* O vacancy with 2 N in place of 2 O beside it near the interface of amorphous Al₂O₃ on amorphous InGaZnO₄, a-Al₂O₃ side of interface 2, d = 0.4 Å: HISS (remark: one site in one model; includes a wider rearrangement of the stack; a lower state of another sort isn't counted; an unsure charge correction; a lower structure may be missing; involves a charge at which two N have bonded as N2 or its anion; not checked against measurements) passivation reaction energy (negative if exothermic) exchanging atoms with N2 molecules and O2 molecules (Fermi level at mid-gap of amorphous InGaZnO4) 4.13 eV